[r2SCAN] hexagonal Hf2GaC (P63/mmc): ρ_a(300 K) = 14 μΩ cm, electrical resistivity along the c axis at 300 K = 74 μΩ cm